HSE predicts that the Ti_Si–V_Si center in 4H-SiC (space group P6₃mc, No. 186) (4H polytype, charge -2, spin 1, on the hexagonal site of Si and the quasi-cubic site of Si, about Cs symmetry, nucleus: Ti with 4 C at 1.85 to 2.10 Å, part of the defect, 4.4 Å from the atom with the most spin) (remark: transition-metal guests' couplings missed their lab check) has a principal titanium-47 hyperfine parameter closest to zero of 0.03 MHz, a principal value of A(⁴⁷Ti) with the second-largest magnitude of 0.10 MHz, a principal value of A(⁴⁷Ti) with the largest magnitude of 0.33 MHz and a core-polarization contribution to the ⁴⁷Ti isotropic hyperfine coupling of -0.20 MHz.

PBE0-D3(BJ) predicts that the gas-phase reaction Al(CH3CH(CH2)CH3)2(acac) → AlH(CH3CH(CH2)CH3)(acac) + CH3C(CH2)CH3 (acac: acetylacetonate) has a ν‡ (magnitude of the imaginary frequency) of 600 cm^-1, a C-H separation at the saddle point for the dissociating bond of 1.598 Å, an Al-C separation at the saddle point for the dissociating bond of 2.202 Å and a transition-state Al–H distance for the bond being formed of 1.687 Å.

GGA-PBEsol predicts that wurtzite GaN with 33.3% Lu on the cation sublattice ((0001) film at -3% biaxial strain, one quasi-random Ga32Lu16N48 cell) (remark: not checked against measurements) has a k_t² of 2.3 %.

r²SCAN-D4/SMD//B3LYP-D4 predicts that aqueous-phase Si–C bond cleavage by H2O in Si(OH)₃-CH₂SiH₃ (SiC or SiCO cluster model) (4 further explicit waters, in pure water, associative path) (remark: this method missed its lab check; the change with temperature is unreliable) has a log10(k_Eyring/s⁻¹) per bond at 80 °C in pure water of -13.1 and a log10(k_Eyring/s⁻¹) per bond at 160 °C in pure water of -10.3.